Calculated properties

Compound	Space group	System	Theory	Remark	Result
monoclinic hafnium zirconium tungsten oxide HfZrW₄O₁₆	C2/m	-	rev-vdW-DF2	-	atomic volume 16 A^3/atom
Ir2Rh	Immm	(001) surface, 12.1 Å film	HSE06 hybrid DFT	doubtful: it includes the strain energy of another functional's geometry	E_surf 3.5 J/m2
monoclinic Ta-Nb compound Ta₆Nb₅	C2/m	(100)-oriented surface, t_film = 11.7 Å	SevenNet-0 (machine-learned potential)	-	E_surf 2.6 J/m2
Ag2SiSTe2	Cmc21	-	mBEEF	doubtful: it includes the strain energy of another functional's geometry	formation energy -0.2 eV/atom
tetragonal copper zinc germanide Cu₉Zn₂Ge	P4/mmm	neutral Ge_Cu (site 3 of 4), 48-atom supercell	HSE06 hybrid DFT	-	density of electronic states g(E) within roughly 0.4 eV on either side of the Fermi level 0.215 states/eV per atom
InAl2Sb3	Cc	(010) surface, 6.7 Å film	HSE06 hybrid DFT	-	calculated energy gap 0.7 eV
tetragonal francium tin iodide Fr₂SnI₄	I4/mmm	(100)-oriented surface, t_film = 6.1 Å	GGA-PBEsol	-	E_vac − E_VBM 4.7 eV
Mg4AlSn	P4/mmm	(101) surface, 15.4 Å film	r2SCAN meta-GGA	-	average nearest-neighbor distance ⟨d_NN⟩ 2.842 Å; film thickness (nucleus to nucleus) 12.95 Å; closest atom–atom distance 2.771 Å
rhombohedral lithium iron lead oxide LiFePb₂O₆	R3	-	LDA+SOC	-	net magnetization 0.1 μB/atom
orthorhombic lanthanum iridium palladium antimonide LaIrPdSb₂	Cmme	P_Sb (4-fold site), substitution level 1/12	optB88-vdW	doubtful: it includes the strain energy of another functional's geometry	substitutional energy -0.9 eV
Cs2GeBr5I	I4mm	-	HSE06 hybrid DFT	-	CBM effective mass 0.46 m0
monoclinic ordered Sn₀.₁₂₅Si₀.₈₇₅C	C2	neutral V_Si (site 4 of 4), 48-atom supercell	r2SCAN meta-GGA	-	total spin moment per cell 2 μ_B; highest spin magnetic moment among all atomic sites 0.457 μ_B
rhombohedral Fe-Co-Ni compound Fe₂Co₃Ni₂	R3m	Rh_Co (next to 9 Co and 3 Fe), dopant: Rh, 16.7%	r2SCAN meta-GGA	-	a 2.524 Å; mean distance between the dopant and its 12 nearest neighbours 2.573 Å; atomic volume change ΔΩ/Ω_0 3.163 %
orthorhombic calcium gallium oxide Ca₂Ga₂O₅	Ima2	Mn_Ca, substitution level 1/8	r2SCAN+rVV10	-	substitutional energy 3.4 eV
tetragonal Ca-Pd compound Ca₃Pd₂	P4/mbm	(100)-oriented surface, t_film = 15.4 Å	GGA-PBEsol	doubtful	density of electronic states g(E) within roughly 0.2 eV on either side of the Fermi level 0.433 states/eV per atom
tetragonal calcium yttrium silicide CaY₃Si₈	P4̄m2	-	r2SCAN meta-GGA	-	density of electronic states g(E) within roughly 0.4 eV on either side of the Fermi level 0.327 states/eV per atom